Relaxed structures from a DFT study of these cases:
- a 2-atom Nb cluster on θ-TaN(0001), with a full layer of NH in the places of the next N
- a single Nb adatom on θ-TaN(0001), with a full layer of NH in the places of the next N
- a 3-atom Nb cluster on θ-TaN(0001), with a full layer of NH in the places of the next N
- a 4-atom Nb cluster on θ-TaN(0001), with a full layer of NH in the places of the next N
- a 5-atom Nb cluster on θ-TaN(0001), with a full layer of NH in the places of the next N
- a 6-atom Nb cluster on θ-TaN(0001), with a full layer of NH in the places of the next N

They can include metastable forms and reference structures, such as a clean host or a free molecule. Learned potentials proposed many of the starting structures, and made any amorphous part.

A slab (H12N48Nb4Ta48, net moment 0.9 μB), relaxed in PBEsol with the first 36 atoms held:
112
Lattice="10.1499 0 0 -5.0749 8.79 0 0 0 29.4" pbc="T T F"
Ta 0 0 2
Ta 5.075 0 2
Ta 2.537 1.465 2
Ta 7.612 1.465 2
Ta 0 2.93 2
Ta 5.075 2.93 2
Ta -2.538 4.395 2
Ta 2.537 4.395 2
Ta 0 5.86 2
Ta 5.075 5.86 2
Ta -2.538 7.325 2
Ta 2.537 7.325 2
N 3.383 0 3.44
N 8.458 0 3.44
N 0.846 1.465 3.44
N 5.921 1.465 3.44
N -1.692 2.93 3.44
N 3.383 2.93 3.44
N 0.846 4.395 3.44
N 5.921 4.395 3.44
N -1.692 5.86 3.44
N 3.383 5.86 3.44
N -4.229 7.325 3.44
N 0.846 7.325 3.44
Ta 0 0 4.88
Ta 5.075 0 4.88
Ta 2.537 1.465 4.88
Ta 7.612 1.465 4.88
Ta 0 2.93 4.88
Ta 5.075 2.93 4.88
Ta -2.538 4.395 4.88
Ta 2.537 4.395 4.88
Ta 0 5.86 4.88
Ta 5.075 5.86 4.88
Ta -2.538 7.325 4.88
Ta 2.537 7.325 4.88
N 3.385 0.001 6.311
N 8.459 -0.001 6.308
N 0.847 1.466 6.311
N 5.919 1.465 6.31
N -1.691 2.931 6.31
N 3.382 2.93 6.312
N 0.845 4.395 6.312
N 5.919 4.395 6.31
N -1.691 5.859 6.31
N 3.382 5.859 6.311
N -4.23 7.325 6.309
N 0.845 7.325 6.312
Ta 7.611 1.464 7.748
Ta 0.005 0.001 7.754
Ta 5.077 0 7.759
Ta 2.541 1.466 7.763
Ta 0.001 2.929 7.759
Ta 5.072 2.93 7.759
Ta 2.534 4.397 7.762
Ta 7.608 4.392 7.756
Ta -0.001 5.86 7.76
Ta 5.072 5.86 7.756
Ta -2.534 7.326 7.751
Ta 2.536 7.326 7.753
N 3.41 0.002 9.175
N 0.855 1.462 9.171
N 5.911 1.461 9.171
N 3.379 2.931 9.174
N 8.456 2.919 9.158
N 0.836 4.402 9.174
N 5.908 4.388 9.168
N -1.695 5.855 9.164
N 3.377 5.873 9.165
N -4.226 7.325 9.158
N 0.839 7.33 9.18
N 3.396 8.789 9.158
Ta 0.008 0.001 10.617
Ta 2.533 1.461 10.635
Ta 7.646 1.457 10.588
Ta -0.008 2.926 10.626
Ta 5.053 2.95 10.634
Ta 2.532 4.404 10.627
Ta 7.605 4.391 10.614
Ta -0.017 5.844 10.638
Ta 5.065 5.866 10.618
Ta -2.544 7.313 10.585
Ta 2.563 7.335 10.608
Ta 0.027 8.783 10.631
N 0.829 1.467 11.867
N 3.372 2.913 11.92
N 8.435 2.939 11.873
N 0.845 4.382 11.876
N 5.925 4.414 11.875
N -1.716 5.879 11.888
N 3.37 5.862 11.879
N 5.917 7.325 11.856
N 3.381 0.038 11.957
N 8.38 0.007 11.965
N 5.955 1.547 11.955
N 0.856 7.265 12.026
H 6.833 2.13 12.325
H 1.69 6.664 12.39
H -2.206 7.992 12.43
H 9.069 0.019 12.737
H 0.863 1.501 12.889
H -1.635 2.947 12.897
H 3.031 3.03 12.891
H 0.856 4.346 12.903
H 5.996 4.525 12.896
H -1.951 5.759 12.887
H 3.451 5.854 12.901
H 5.933 7.271 12.879
Nb 6.527 0.091 13.486
Nb 5.091 2.186 13.75
Nb -0.026 6.965 13.913
Nb 3.768 0.251 14.035

A slab (H12N48Nb4Ta48, net moment 1 μB), relaxed in PBEsol with the first 36 atoms held:
112
Lattice="10.1499 0 0 -5.0749 8.79 0 0 0 29.4" pbc="T T F"
Ta 0 0 2
Ta 5.075 0 2
Ta 2.537 1.465 2
Ta 7.612 1.465 2
Ta 0 2.93 2
Ta 5.075 2.93 2
Ta -2.538 4.395 2
Ta 2.537 4.395 2
Ta 0 5.86 2
Ta 5.075 5.86 2
Ta -2.538 7.325 2
Ta 2.537 7.325 2
N 3.383 0 3.44
N 8.458 0 3.44
N 0.846 1.465 3.44
N 5.921 1.465 3.44
N -1.692 2.93 3.44
N 3.383 2.93 3.44
N 0.846 4.395 3.44
N 5.921 4.395 3.44
N -1.692 5.86 3.44
N 3.383 5.86 3.44
N -4.229 7.325 3.44
N 0.846 7.325 3.44
Ta 0 0 4.88
Ta 5.075 0 4.88
Ta 2.537 1.465 4.88
Ta 7.612 1.465 4.88
Ta 0 2.93 4.88
Ta 5.075 2.93 4.88
Ta -2.538 4.395 4.88
Ta 2.537 4.395 4.88
Ta 0 5.86 4.88
Ta 5.075 5.86 4.88
Ta -2.538 7.325 4.88
Ta 2.537 7.325 4.88
N 8.459 0.001 6.31
N 0.846 1.466 6.312
N 5.921 1.465 6.308
N -1.691 2.931 6.311
N 3.381 2.929 6.311
N 0.846 4.395 6.312
N 5.92 4.394 6.308
N -1.691 5.861 6.312
N 3.382 5.86 6.31
N -4.228 7.326 6.31
N 0.846 7.324 6.31
N -1.694 8.789 6.311
Ta 5.076 5.86 7.748
Ta 0.001 0.003 7.759
Ta 2.535 1.462 7.763
Ta 7.614 1.467 7.755
Ta 0 2.934 7.762
Ta 5.071 2.926 7.754
Ta -2.538 4.397 7.753
Ta 2.537 4.394 7.759
Ta 0 5.861 7.76
Ta -2.539 7.324 7.759
Ta 2.542 7.327 7.756
Ta -0.002 8.787 7.751
N 8.47 0.007 9.168
N 0.847 1.469 9.174
N 5.919 1.462 9.158
N 3.381 2.921 9.17
N 8.45 2.941 9.165
N 0.844 4.407 9.174
N 5.915 4.384 9.158
N -1.693 5.869 9.18
N 3.394 5.857 9.158
N -4.221 7.331 9.172
N 0.851 7.326 9.164
N -1.707 8.768 9.175
Ta -0.006 0.029 10.634
Ta 2.542 1.467 10.635
Ta 7.612 1.476 10.618
Ta -0.006 2.939 10.627
Ta 5.07 2.923 10.617
Ta 2.544 4.4 10.625
Ta 7.589 4.377 10.608
Ta 5.065 5.827 10.588
Ta 0.022 5.868 10.638
Ta -2.545 7.298 10.63
Ta 2.545 7.328 10.615
Ta 0.013 8.789 10.585
N 8.44 0.005 11.874
N 0.865 1.469 11.918
N 5.922 1.468 11.856
N -1.687 2.942 11.879
N 3.39 2.946 11.867
N 0.857 4.389 11.876
N 3.386 5.883 11.873
N 0.84 7.355 11.891
N 3.35 0.022 11.958
N 5.953 4.465 11.964
N -1.645 5.82 12.025
N 5.834 7.336 11.957
H 4.892 6.869 12.328
H 4.329 0.062 12.43
H -1.534 4.798 12.386
H 5.594 3.877 12.737
H 8.312 0.002 12.896
H 5.963 1.429 12.879
H 0.935 1.814 12.892
H 3.343 2.934 12.889
H 8.43 2.866 12.901
H 0.885 4.36 12.902
H 3.341 5.819 12.897
H 1.07 7.507 12.886
Nb -3.338 6.111 13.487
Nb -4.437 8.399 13.757
Nb -0.936 6.44 13.907
Nb -2.103 8.584 14.037

A slab (H12N48Nb4Ta48, net moment 1.4 μB), relaxed in PBEsol with the first 36 atoms held:
112
Lattice="10.1499 0 0 -5.0749 8.79 0 0 0 29.4" pbc="T T F"
Ta 0 0 2
Ta 5.075 0 2
Ta 2.537 1.465 2
Ta 7.612 1.465 2
Ta 0 2.93 2
Ta 5.075 2.93 2
Ta -2.538 4.395 2
Ta 2.537 4.395 2
Ta 0 5.86 2
Ta 5.075 5.86 2
Ta -2.538 7.325 2
Ta 2.537 7.325 2
N 3.383 0 3.44
N 8.458 0 3.44
N 0.846 1.465 3.44
N 5.921 1.465 3.44
N -1.692 2.93 3.44
N 3.383 2.93 3.44
N 0.846 4.395 3.44
N 5.921 4.395 3.44
N -1.692 5.86 3.44
N 3.383 5.86 3.44
N -4.229 7.325 3.44
N 0.846 7.325 3.44
Ta 0 0 4.88
Ta 5.075 0 4.88
Ta 2.537 1.465 4.88
Ta 7.612 1.465 4.88
Ta 0 2.93 4.88
Ta 5.075 2.93 4.88
Ta -2.538 4.395 4.88
Ta 2.537 4.395 4.88
Ta 0 5.86 4.88
Ta 5.075 5.86 4.88
Ta -2.538 7.325 4.88
Ta 2.537 7.325 4.88
N 0.845 1.463 6.311
N 5.92 1.467 6.311
N 3.384 2.932 6.314
N 8.456 2.932 6.311
N 0.848 4.396 6.311
N 5.921 4.395 6.317
N -1.694 5.86 6.314
N 3.383 5.86 6.317
N -4.229 7.326 6.317
N 0.848 7.324 6.311
N -1.694 8.788 6.311
N 3.384 8.788 6.314
Ta 5.075 0 7.747
Ta 0 2.93 7.747
Ta 2.537 1.465 7.752
Ta 7.612 1.465 7.752
Ta 5.074 2.932 7.761
Ta -2.539 4.397 7.761
Ta 2.539 4.395 7.761
Ta 0 5.86 7.752
Ta 5.075 5.86 7.753
Ta -2.539 7.323 7.761
Ta 2.539 7.325 7.761
Ta 5.074 8.788 7.761
N 8.458 -0.001 9.179
N 0.843 1.452 9.162
N 5.918 1.478 9.162
N 3.384 2.931 9.179
N 8.448 2.939 9.162
N 0.858 4.399 9.162
N 5.917 4.401 9.176
N -1.693 5.86 9.179
N 3.39 5.86 9.176
N 0.859 7.321 9.162
N 5.917 7.319 9.176
N -1.702 8.781 9.162
Ta 5.075 0 10.586
Ta 2.538 1.466 10.6
Ta 7.613 1.464 10.6
Ta 0 2.93 10.586
Ta -0.001 5.86 10.6
Ta 5.075 5.86 10.592
Ta 0.009 0.014 10.652
Ta 5.084 2.916 10.652
Ta 2.521 4.396 10.652
Ta 7.619 4.38 10.652
Ta -2.531 7.34 10.652
Ta 2.521 7.324 10.652
N 3.424 0.026 11.843
N 5.923 1.417 11.843
N 0.848 1.514 11.843
N -1.651 2.904 11.843
N 0.803 4.373 11.843
N 0.803 7.347 11.843
N 8.43 0.048 11.968
N 3.355 2.882 11.968
N -1.636 5.86 11.967
N 6.137 4.019 12.273
N 2.949 5.86 12.273
N -4.013 7.701 12.273
H 8.126 0.575 12.809
H 3.051 2.355 12.809
H -1.028 5.86 12.81
H 3.504 0.008 12.863
H 5.867 1.356 12.863
H 0.792 1.574 12.863
H -1.571 2.922 12.863
H 6.548 3.308 12.931
H 0.778 4.294 12.863
H 2.127 5.86 12.931
H 0.778 7.426 12.863
H -3.602 8.412 12.931
Nb 4.276 4.476 13.081
Nb 6.672 5.86 13.081
Nb 4.276 7.243 13.081
Nb 5.075 5.86 15.129

A slab (H12N48Nb4Ta48, net moment 0.7 μB), relaxed in PBEsol with the first 36 atoms held:
112
Lattice="10.1499 0 0 -5.0749 8.79 0 0 0 29.4" pbc="T T F"
Ta 0 0 2
Ta 5.075 0 2
Ta 2.537 1.465 2
Ta 7.612 1.465 2
Ta 0 2.93 2
Ta 5.075 2.93 2
Ta -2.538 4.395 2
Ta 2.537 4.395 2
Ta 0 5.86 2
Ta 5.075 5.86 2
Ta -2.538 7.325 2
Ta 2.537 7.325 2
N 3.383 0 3.44
N 8.458 0 3.44
N 0.846 1.465 3.44
N 5.921 1.465 3.44
N -1.692 2.93 3.44
N 3.383 2.93 3.44
N 0.846 4.395 3.44
N 5.921 4.395 3.44
N -1.692 5.86 3.44
N 3.383 5.86 3.44
N -4.229 7.325 3.44
N 0.846 7.325 3.44
Ta 0 0 4.88
Ta 5.075 0 4.88
Ta 2.537 1.465 4.88
Ta 7.612 1.465 4.88
Ta 0 2.93 4.88
Ta 5.075 2.93 4.88
Ta -2.538 4.395 4.88
Ta 2.537 4.395 4.88
Ta 0 5.86 4.88
Ta 5.075 5.86 4.88
Ta -2.538 7.325 4.88
Ta 2.537 7.325 4.88
N 8.459 0 6.308
N 0.845 1.466 6.31
N 5.921 1.465 6.308
N -1.69 2.931 6.311
N 3.382 2.931 6.308
N 0.843 4.398 6.314
N 5.921 4.396 6.311
N -1.691 5.862 6.316
N 3.384 5.86 6.31
N -4.225 7.325 6.313
N 0.844 7.321 6.312
N -1.694 8.787 6.311
Ta 5.074 2.929 7.75
Ta -0.002 8.787 7.75
Ta 0.003 0 7.754
Ta 2.535 1.465 7.751
Ta 7.611 1.464 7.751
Ta 0 2.934 7.757
Ta -2.536 4.4 7.755
Ta 2.535 4.398 7.755
Ta -0.004 5.859 7.773
Ta 5.078 5.863 7.756
Ta -2.537 7.32 7.771
Ta 2.538 7.324 7.751
N 8.455 2.928 9.146
N 5.918 4.392 9.146
N 8.457 0.011 9.16
N 0.835 1.481 9.165
N 5.916 1.458 9.153
N 3.393 2.934 9.159
N 0.84 4.404 9.175
N -1.695 5.857 9.196
N 3.404 5.861 9.166
N -4.22 7.324 9.174
N 0.842 7.316 9.168
N -1.699 8.783 9.168
Ta 0.005 0.014 10.601
Ta 7.606 1.435 10.622
Ta 2.529 1.484 10.602
Ta -0.002 2.926 10.639
Ta 5.048 2.913 10.616
Ta 7.569 4.323 10.6
Ta 2.55 4.408 10.602
Ta 5.073 5.859 10.636
Ta 2.559 7.328 10.603
Ta -0.005 8.783 10.592
Ta 0.012 5.899 10.686
Ta -2.514 7.355 10.678
N 3.382 0.083 11.849
N 3.357 2.936 11.848
N 5.888 1.403 11.929
N 0.849 1.458 11.852
N 8.463 2.867 11.939
N 5.877 4.364 11.947
N 3.377 5.86 11.852
N 0.919 7.366 11.851
N 3.402 8.771 11.852
N 0.903 4.39 11.963
N 5.898 7.357 11.972
N -1.404 6.364 12.378
H 5.565 0.841 12.737
H 1.535 4.293 12.777
H 5.483 7.888 12.759
H 8.443 0.005 12.873
H 3.324 0.158 12.866
H 0.842 1.479 12.873
H 3.421 2.924 12.869
H 3.394 5.859 12.873
H -0.971 7.116 12.947
H 1 7.338 12.87
Nb -0.944 4.426 13.044
Nb 6.776 2.97 13.09
Nb -3.292 5.782 13.054
H 6.12 2.916 14.916
H -0.776 4.782 14.936
Nb 7.507 4.31 15.124

A slab (H12N48Nb4Ta48), relaxed in PBEsol with the first 36 atoms held:
112
Lattice="10.1499 0 0 -5.0749 8.79 0 0 0 29.4" pbc="T T F"
Ta 0 0 2
Ta 5.075 0 2
Ta 2.537 1.465 2
Ta 7.612 1.465 2
Ta 0 2.93 2
Ta 5.075 2.93 2
Ta -2.538 4.395 2
Ta 2.537 4.395 2
Ta 0 5.86 2
Ta 5.075 5.86 2
Ta -2.538 7.325 2
Ta 2.537 7.325 2
N 3.383 0 3.44
N 8.458 0 3.44
N 0.846 1.465 3.44
N 5.921 1.465 3.44
N -1.692 2.93 3.44
N 3.383 2.93 3.44
N 0.846 4.395 3.44
N 5.921 4.395 3.44
N -1.692 5.86 3.44
N 3.383 5.86 3.44
N -4.229 7.325 3.44
N 0.846 7.325 3.44
Ta 0 0 4.88
Ta 5.075 0 4.88
Ta 2.537 1.465 4.88
Ta 7.612 1.465 4.88
Ta 0 2.93 4.88
Ta 5.075 2.93 4.88
Ta -2.538 4.395 4.88
Ta 2.537 4.395 4.88
Ta 0 5.86 4.88
Ta 5.075 5.86 4.88
Ta -2.538 7.325 4.88
Ta 2.537 7.325 4.88
N 8.458 0 6.314
N 0.845 1.463 6.31
N 5.921 1.464 6.313
N 3.385 2.929 6.307
N 8.457 2.929 6.311
N 0.844 4.397 6.308
N 5.92 4.396 6.313
N -1.692 5.86 6.312
N 3.385 5.864 6.311
N 0.846 7.327 6.315
N 5.92 7.324 6.314
N -1.691 8.788 6.311
Ta 2.54 1.462 7.747
Ta 2.539 4.396 7.737
Ta 5.075 -0.001 7.764
Ta 7.613 1.464 7.76
Ta 0.002 2.93 7.752
Ta 5.076 2.928 7.753
Ta 7.611 4.393 7.757
Ta -0.001 5.863 7.755
Ta 5.073 5.859 7.762
Ta -2.54 7.324 7.76
Ta 2.537 7.33 7.762
Ta 5.075 8.788 7.763
N 3.384 2.928 9.143
N 0.852 4.406 9.139
N 8.458 0 9.184
N 0.857 1.466 9.157
N 5.918 1.467 9.178
N -1.687 2.925 9.171
N 5.917 4.389 9.174
N -1.69 5.857 9.176
N 3.374 5.867 9.154
N 0.843 7.33 9.175
N 5.918 7.317 9.185
N -1.694 8.789 9.172
Ta 0.008 0.015 10.644
Ta 2.523 1.452 10.602
Ta 7.611 1.461 10.621
Ta -0.007 2.921 10.622
Ta 5.088 2.924 10.619
Ta -2.534 4.395 10.609
Ta 2.533 4.41 10.561
Ta -0.014 5.857 10.629
Ta -2.537 7.323 10.619
Ta 2.546 7.336 10.646
Ta 0.009 8.774 10.642
Ta 5.083 5.871 10.651
N 3.402 0.041 11.949
N 8.458 0.017 11.877
N 0.844 1.465 11.917
N 3.362 2.938 11.877
N 8.43 2.933 11.861
N 0.84 4.347 11.892
N 3.396 5.844 11.932
N -1.711 5.854 11.868
N -4.215 7.343 11.874
N 5.858 1.464 11.967
N 5.894 4.394 11.974
N 0.844 7.305 11.991
H 6.53 1.524 12.748
H 6.617 4.316 12.715
H -2.107 8.339 12.746
H 8.537 0.011 12.895
H -1.632 2.932 12.88
H -1.692 5.832 12.89
H -4.257 7.384 12.893
H 0.535 7.792 12.858
Nb 1.763 5.645 13.045
Nb 1.697 2.757 13.197
Nb 4.187 4.27 13.297
Nb 4.047 1.728 13.405
H 1.213 4.31 14.366
H 2.448 1.508 14.491
H 3.092 5.423 14.463
H 4.951 3.012 14.56

A slab (H12N48Nb4Ta48, net moment 5.9 μB), relaxed in r2SCAN+rVV10 with the first 36 atoms held:
112
Lattice="10.1499 0 0 -5.0749 8.79 0 0 0 29.4" pbc="T T F"
Ta 0 0 2
Ta 5.075 0 2
Ta 2.537 1.465 2
Ta 7.612 1.465 2
Ta 0 2.93 2
Ta 5.075 2.93 2
Ta -2.538 4.395 2
Ta 2.537 4.395 2
Ta 0 5.86 2
Ta 5.075 5.86 2
Ta -2.538 7.325 2
Ta 2.537 7.325 2
N 3.383 0 3.44
N 8.458 0 3.44
N 0.846 1.465 3.44
N 5.921 1.465 3.44
N -1.692 2.93 3.44
N 3.383 2.93 3.44
N 0.846 4.395 3.44
N 5.921 4.395 3.44
N -1.692 5.86 3.44
N 3.383 5.86 3.44
N -4.229 7.325 3.44
N 0.846 7.325 3.44
Ta 0 0 4.88
Ta 5.075 0 4.88
Ta 2.537 1.465 4.88
Ta 7.612 1.465 4.88
Ta 0 2.93 4.88
Ta 5.075 2.93 4.88
Ta -2.538 4.395 4.88
Ta 2.537 4.395 4.88
Ta 0 5.86 4.88
Ta 5.075 5.86 4.88
Ta -2.538 7.325 4.88
Ta 2.537 7.325 4.88
N 3.385 0.002 6.317
N 8.46 -0.001 6.315
N 0.847 1.466 6.318
N 5.919 1.465 6.316
N -1.691 2.931 6.316
N 3.382 2.93 6.318
N 0.845 4.395 6.318
N 5.919 4.395 6.316
N -1.691 5.859 6.316
N 3.382 5.86 6.317
N -4.23 7.325 6.315
N 0.845 7.325 6.318
Ta 0.006 0.001 7.767
Ta 5.076 0.001 7.768
Ta 2.54 1.466 7.776
Ta 7.612 1.464 7.759
Ta 0.002 2.93 7.772
Ta 5.071 2.93 7.769
Ta 2.534 4.397 7.774
Ta 7.609 4.391 7.768
Ta -0.001 5.86 7.773
Ta 5.072 5.86 7.766
Ta -2.535 7.325 7.761
Ta 2.535 7.326 7.765
N 3.406 0.002 9.191
N 0.858 1.462 9.191
N 5.912 1.462 9.187
N 3.379 2.932 9.193
N 8.457 2.918 9.176
N 0.84 4.405 9.194
N 5.909 4.385 9.185
N -1.693 5.855 9.182
N 3.375 5.872 9.185
N -4.226 7.324 9.175
N 0.838 7.331 9.197
N 3.394 8.789 9.177
Ta 0.007 0.001 10.645
Ta 7.65 1.455 10.611
Ta -0.003 2.929 10.649
Ta 7.609 4.391 10.639
Ta 5.067 5.864 10.639
Ta -2.548 7.308 10.606
Ta 2.566 7.337 10.635
Ta 0.018 8.781 10.639
Ta 2.53 1.462 10.67
Ta 5.053 2.953 10.651
Ta 2.535 4.404 10.652
Ta -0.016 5.848 10.666
N 0.826 1.465 11.903
N 8.442 2.937 11.9
N 0.846 4.386 11.913
N 5.927 4.409 11.907
N -1.71 5.88 11.931
N 3.377 5.862 11.909
N 5.914 7.323 11.886
N 3.382 0.03 11.988
N 8.366 0.009 12.012
N 5.939 1.535 12.005
N 3.405 2.883 12.01
N 0.839 7.302 12.088
H 6.78 2.133 12.304
H 1.642 6.681 12.381
H -2.248 8.024 12.427
H 9.067 0.019 12.758
H 2.913 3.316 12.795
H 0.84 1.51 12.916
H -1.613 2.941 12.912
H 0.814 4.324 12.928
H 5.978 4.557 12.915
H -2.008 5.689 12.888
H 3.479 5.877 12.92
H 5.916 7.261 12.9
Nb 6.485 0.118 13.585
Nb 4.967 2.218 13.749
Nb -0.101 6.981 13.972
Nb 3.699 0.259 14.07

A slab (H12N48Nb4Ta48, net moment 1.5 μB), relaxed in RPBE with the first 36 atoms held:
112
Lattice="10.1499 0 0 -5.0749 8.79 0 0 0 29.4" pbc="T T F"
Ta 0 0 2
Ta 5.075 0 2
Ta 2.537 1.465 2
Ta 7.612 1.465 2
Ta 0 2.93 2
Ta 5.075 2.93 2
Ta -2.538 4.395 2
Ta 2.537 4.395 2
Ta 0 5.86 2
Ta 5.075 5.86 2
Ta -2.538 7.325 2
Ta 2.537 7.325 2
N 3.383 0 3.44
N 8.458 0 3.44
N 0.846 1.465 3.44
N 5.921 1.465 3.44
N -1.692 2.93 3.44
N 3.383 2.93 3.44
N 0.846 4.395 3.44
N 5.921 4.395 3.44
N -1.692 5.86 3.44
N 3.383 5.86 3.44
N -4.229 7.325 3.44
N 0.846 7.325 3.44
Ta 0 0 4.88
Ta 5.075 0 4.88
Ta 2.537 1.465 4.88
Ta 7.612 1.465 4.88
Ta 0 2.93 4.88
Ta 5.075 2.93 4.88
Ta -2.538 4.395 4.88
Ta 2.537 4.395 4.88
Ta 0 5.86 4.88
Ta 5.075 5.86 4.88
Ta -2.538 7.325 4.88
Ta 2.537 7.325 4.88
N 3.385 0.001 6.338
N 8.459 -0.001 6.336
N 0.848 1.466 6.338
N 5.919 1.464 6.338
N -1.692 2.93 6.336
N 3.382 2.93 6.339
N 0.845 4.396 6.338
N 5.919 4.394 6.337
N -1.691 5.86 6.337
N 3.382 5.86 6.337
N -4.229 7.325 6.335
N 0.845 7.325 6.339
Ta 0.005 0.001 7.808
Ta 5.077 0 7.818
Ta 2.542 1.465 7.819
Ta 7.611 1.464 7.804
Ta 0.001 2.929 7.813
Ta 5.072 2.929 7.816
Ta 2.534 4.396 7.817
Ta 7.608 4.392 7.809
Ta -0.001 5.861 7.816
Ta 5.073 5.86 7.809
Ta -2.534 7.326 7.807
Ta 2.535 7.326 7.81
N 8.455 2.917 9.237
N 5.908 4.387 9.246
N -1.694 5.857 9.245
N 3.376 5.875 9.245
N -4.224 7.325 9.238
N 3.393 8.789 9.24
N 3.41 0.001 9.258
N 0.858 1.461 9.251
N 5.912 1.461 9.258
N 3.38 2.929 9.258
N 0.836 4.403 9.252
N 0.839 7.331 9.264
Ta 0.01 0 10.722
Ta 7.647 1.454 10.701
Ta -0.006 2.927 10.727
Ta 2.531 4.406 10.734
Ta 7.604 4.388 10.718
Ta 5.066 5.865 10.72
Ta -2.542 7.316 10.698
Ta 2.563 7.337 10.726
Ta 0.028 8.781 10.749
Ta 2.538 1.455 10.751
Ta 5.05 2.945 10.752
Ta -0.021 5.849 10.753
N 0.829 1.467 11.998
N 3.358 2.928 12.049
N 8.445 2.94 12.003
N 0.841 4.381 12.008
N 5.924 4.416 12.006
N -1.726 5.863 12.011
N 3.378 5.861 12.011
N 5.916 7.323 11.987
N 3.41 0.047 12.14
N 8.385 0.007 12.11
N 5.949 1.544 12.154
N 0.834 7.278 12.243
H 6.81 2.148 12.422
H 1.655 6.648 12.497
H -2.138 7.979 12.569
H 9.077 0.015 12.87
H 0.845 1.504 13.016
H -1.614 2.95 13.021
H 3.044 3.026 13.025
H 0.849 4.313 13.027
H 5.991 4.558 13.019
H -1.921 5.756 13.013
H 3.471 5.85 13.027
H 5.923 7.268 13.005
Nb 6.55 0.105 13.738
Nb 5.115 2.197 13.998
Nb 0.016 6.97 14.211
Nb 3.769 0.252 14.284

A slab (H12N48Nb4Ta48, net moment 4.6 μB), relaxed in r2SCAN+rVV10 with the first 36 atoms held:
112
Lattice="10.1499 0 0 -5.0749 8.79 0 0 0 29.4" pbc="T T F"
Ta 0 0 2
Ta 5.075 0 2
Ta 2.537 1.465 2
Ta 7.612 1.465 2
Ta 0 2.93 2
Ta 5.075 2.93 2
Ta -2.538 4.395 2
Ta 2.537 4.395 2
Ta 0 5.86 2
Ta 5.075 5.86 2
Ta -2.538 7.325 2
Ta 2.537 7.325 2
N 3.383 0 3.44
N 8.458 0 3.44
N 0.846 1.465 3.44
N 5.921 1.465 3.44
N -1.692 2.93 3.44
N 3.383 2.93 3.44
N 0.846 4.395 3.44
N 5.921 4.395 3.44
N -1.692 5.86 3.44
N 3.383 5.86 3.44
N -4.229 7.325 3.44
N 0.846 7.325 3.44
Ta 0 0 4.88
Ta 5.075 0 4.88
Ta 2.537 1.465 4.88
Ta 7.612 1.465 4.88
Ta 0 2.93 4.88
Ta 5.075 2.93 4.88
Ta -2.538 4.395 4.88
Ta 2.537 4.395 4.88
Ta 0 5.86 4.88
Ta 5.075 5.86 4.88
Ta -2.538 7.325 4.88
Ta 2.537 7.325 4.88
N 0.845 1.462 6.318
N 5.92 1.468 6.318
N 3.384 2.932 6.322
N 8.456 2.932 6.318
N 0.848 4.396 6.318
N 5.92 4.395 6.325
N -1.695 5.86 6.322
N 3.383 5.86 6.325
N -4.229 7.325 6.325
N 0.848 7.324 6.318
N -1.694 8.788 6.318
N 3.384 8.788 6.322
Ta 5.075 0 7.758
Ta 2.537 1.465 7.763
Ta 7.612 1.465 7.763
Ta 0 2.93 7.758
Ta 5.074 2.932 7.772
Ta -2.539 4.397 7.772
Ta 2.54 4.396 7.772
Ta 0 5.86 7.763
Ta 5.075 5.86 7.766
Ta -2.539 7.323 7.772
Ta 2.54 7.324 7.772
Ta 5.074 8.788 7.772
N 0.844 1.452 9.18
N 5.919 1.478 9.18
N 3.384 2.932 9.198
N 8.447 2.938 9.18
N 0.858 4.401 9.18
N 5.916 4.403 9.201
N -1.694 5.86 9.198
N 3.392 5.86 9.201
N 0.858 7.319 9.18
N 5.916 7.317 9.202
N -1.703 8.782 9.18
N 3.384 8.788 9.198
Ta 5.075 0 10.607
Ta 2.54 1.469 10.623
Ta 7.615 1.461 10.623
Ta 0 2.93 10.607
Ta -0.005 5.86 10.623
Ta 5.075 5.86 10.623
Ta 0.009 0.022 10.673
Ta 5.084 2.908 10.673
Ta -2.524 4.376 10.673
Ta 2.514 4.392 10.673
Ta -2.524 7.344 10.673
Ta 2.514 7.328 10.673
N 3.426 0.029 11.87
N 5.925 1.413 11.87
N 0.85 1.517 11.87
N -1.649 2.901 11.87
N 0.799 4.372 11.87
N 0.799 7.348 11.87
N 8.435 0.041 12.009
N 3.36 2.89 12.009
N -1.645 5.86 12.009
N 6.134 4.025 12.31
N 2.956 5.86 12.31
N -4.016 7.695 12.31
H 8.124 0.579 12.828
H 3.048 2.35 12.827
H -1.023 5.861 12.827
H 3.516 0.015 12.88
H 5.867 1.343 12.88
H 0.792 1.587 12.88
H -1.559 2.915 12.88
H 6.545 3.313 12.942
H 0.766 4.287 12.88
H 2.133 5.86 12.942
H 0.766 7.433 12.88
H -3.604 8.408 12.942
Nb 4.274 4.473 13.134
Nb 6.677 5.86 13.134
Nb 4.274 7.247 13.134
Nb 5.075 5.86 15.227
